gas-phase dissociation Pd(MeCp)(allyl) → Pd(allyl) + MeCp by r2SCAN-D4//ωB97X-D3(BJ) (remark: not checked against measurements) => dissociation energy at 0 K 3.17 eV
gas-phase dissociation PtMe3(NH2) → PtMe2(NH2) + CH3 by ωB97M-V//ωB97X-D3(BJ) (remark: not checked against measurements) => dissociation energy at 0 K 1.98 eV
gas-phase dissociation Hf(CF3)(NMe2)3 → Hf(CF3)(NMe2)2 + NMe2 by r2SCAN-D4//ωB97X-D3(BJ) (remark: not checked against measurements) => dissociation energy at 0 K 4.06 eV
gas-phase dissociation W(CO)4(thf) → W(CO)3(thf) + CO, thf: tetrahydrofuran by ωB97M-V//ωB97X-D3(BJ) (remark: not checked against measurements) => dissociation energy at 0 K 1.78 eV
gas-phase dissociation Ti(OEt)2 → Ti(OEt) + OEt by CCSD(T)//ωB97X-D3(BJ) (remark: not checked against measurements; a ground state's spin is unsure; a structure keeps a stray imaginary mode) => dissociation energy at 0 K 5.27 eV
Co(CO)2(NO)(tetrahydrofuran) → Co(CO)2(NO) + tetrahydrofuran, isolated molecules, thf: tetrahydrofuran by B2GP-PLYP-D3(BJ)//ωB97X-D3(BJ) (remark: not checked against measurements) => dissociation energy at 0 K 0.83 eV
the gas-phase dissociation WOCl4(thf) → WOCl3(thf) + Cl, thf: tetrahydrofuran by B2GP-PLYP-D3(BJ)//ωB97X-D3(BJ) (remark: not checked against measurements) => dissociation energy at 0 K 2.73 eV
gas-phase dissociation NbF5(NHMe2) → NbF5 + HNMe2 by PBE0-D3(BJ)//ωB97X-D3(BJ) (remark: not checked against measurements) => dissociation energy at 0 K 1.30 eV